Calculated properties

Within r2SCAN meta-GGA, PdAsSe (space group P2$_{1}$3) is found to have a ΔE$_{f}$ of -0.38 eV per atom.